Simulation summary

According to r²SCAN+rVV10, Ti(NMe2)4 adsorbed on fluorinated bixbyite Y2O3(111), with 3.1 bridging F per nm² (coverage 0.52 per nm², intact) has a net Bader charge on the adsorbate of -0.08 e and a vacuum level shift on adsorption of -0.21 eV.
At the r²SCAN+rVV10 on rev-vdW-DF2 geometries level, an ordered monolayer of the carboxylic acid C13H26O2 (R-COOH → RCOO* + H*, R = dodecyl, H* on a surface anion) on bare tetragonal SrTiO3(001), SrO-ended (4.95 molecules per nm², 3 per cell) (remark: not checked against measurements; includes a rearrangement of the surface) shows a reaction energy per molecule (from the uncoated surface and the gas, negative if favourable) of -3.11 eV.
According to RPBE on rescaled r²SCAN geometries, an extra F atom in amorphous W36Si14N50 (in one cell, at the highest saddle of the easiest endless path, with nearby atoms W 2.11, N 2.20, N 2.25, W 2.29, N 2.30, W 2.48 Å away, without zero-point energy) (remark: not checked against measurements; the glass itself settled at a site, which makes this unsure; a most stable site has a host atom moved to another place, and a lower one may have been missed; an unconverged hop may be higher; for H in metallic glasses such barriers are mostly above the measured ones; a learned potential made the glass) has an activation energy of diffusion of 3.65 eV.
At the DD-PBE0 on HSE06 geometries level, Ge on Al's site next to interstitial N in wurtzite AlN (P63mc) (charge +1, spin 1/2, about Cs symmetry, nucleus: Al with 4 N at 1.84 to 1.88 Å, 2.54 Å from the atom with the most spin, mean of 2 alike) (remark: the isotropic part lacks core polarization) shows an isotropic ²⁷Al hyperfine coupling a of 56.0 MHz and an axial ²⁷Al hyperfine coupling b (A∥ = a + 2b) of 8.45 MHz.
At the DFT (r2SCAN) level, a lutetium interstitial in lutetium silicide LuSi (Cmcm, #63) (remark: not checked against measurements; its lowest form is Lu on Si's site plus Si interstitial) shows a migration volume (along c) of -6.5 Å³ and a Vineyard attempt frequency (along c) of 1.8 THz.
According to DFT (r2SCAN), CSi (F-43m, #216) (under a constant hydrostatic pressure of 8 GPa, in tension along [100], other stresses relaxed, stress and strain counted from the hydrostatic state) has a volume change (at 1% tensile strain) of 0.5 %, a volume change (at 2.5% tensile strain) of 1.2 %, a volume change (at 5% tensile strain) of 2.5 %, a volume change (at 7.5% tensile strain) of 4.0 %, a volume change (at 10% tensile strain) of 5.6 % and a volume change (at 12.5% tensile strain) of 7.3 %.
According to DFT (r2SCAN), Nb migration by the vacancy mechanism in RhAl (Pm-3m) (on Rh's site, paired with a vacancy of Rh, rich limits set by the pure elements or spontaneous vacancies, ignoring other compounds) (remark: this method missed its lab check; an upper bound; diffusion in real samples may be far faster) has an activation energy of diffusion with equilibrium vacancies (Rh-rich) of 5.32 eV and an activation energy of diffusion with equilibrium vacancies (Al-rich) of 3.54 eV.
At the r²SCAN+rVV10 level, the band of the antisymmetric deformation of CH3 bonded to In (4 modes per cell) at the reacting site after the step InMe3 → InMe2* + Me* on clean Ru(0001) (1.0 nm² cell) (remark: not checked against measurements; the product may have lower forms) shows an infrared intensity (per cell, field normal to the surface) of 0.0 km/mol.
At the LAK on r²SCAN geometries level, an O atom (bonded to 2 In and 1 Ga; 1.74 Å from the defect) at interstitial H (charge -1; as a hydroxyl; nearest metals In at 2.6 Å, Ga at 2.6 Å, In at 2.7 Å, Ga at 2.8 Å and In at 2.8 Å) in a-In–Ga–Zn–O with cation ratio In:Ga:Zn = 2:3:1 (remark: such values missed their lab check; a learned potential made the glass; metals trap two of the electrons, and in HSE06 such forms are almost never as stable as charge +1; includes a lasting rearrangement of the glass) shows a quadrupole coupling C_Q of ¹⁷O of 3.32 MHz.
At the LDA on PBEsol geometries level, random substitution of silicon by boron in cobalt silicide CoSi (P2_13, #198) (3.1 per 100 lattice sites, or 6% of the Si sites, begun with parallel moments) shows a mean size of an atom's magnetic moment of 0.00 μB and a largest size of an atom's magnetic moment of 0.03 μB.
According to rev-vdW-DF2, the band of the wag of NH2 bonded to two Mo (mixed with the twist of NH2 bonded to two Mo; the lower in wavenumber of 2 such; one mode per cell) at the reacting site after the step N2H4 → NH2* + NH2* (N2H4 dissociates at its N-N bond) on bare Mo(110) (1.1 nm² cell) (remark: such values missed their lab check in r2SCAN+rVV10; the product may have lower forms) has a harmonic wavenumber of 668 cm-1.
At the ωB97M-V//r²SCAN+rVV10 level, the reaction La(acnac)2* + F* → La vacancy + LaF(acnac)2(g) (acnac = 4-iminopent-2-en-2-olate) at a top La atom (originally bonded to 9 F) on LaF3(0001) slab (1.33 nm² cell) (remark: not checked against measurements; a state may be metastable) shows a desorption energy of the etch product of 5.97 eV.